Calculated properties

orthorhombic Mn2CuB2 (Cmmm, orthorhombic) by r²SCAN -> formation energy -0.26 eV/atom
CaCrF5 (C2/c), (11-2) surface by r²SCAN -> ionization energy 6.24 eV